Calculated properties

At the LAK on r2SCAN geometries level, an O atom (bonded to 3 In and 1 Ga; 3.04 Å from the defect) at an O vacancy holding one H (charge -1; as H on metal; the missing O was bonded to 1 In, 1 Ga and 1 Zn; nearest metals In at 1.7 Å, Zn at 1.8 Å, Ga at 2.3 Å, In at 3.7 Å and In at 4.2 Å) in low-density amorphous InGaZnO4 (4.75 g/cm³) (remark: such values missed their lab check; a learned potential made the glass; metals trap two of the electrons, and in HSE06 such forms are almost never as stable as charge +1) shows a ¹⁷O quadrupolar coupling constant C_Q of -2.55 MHz.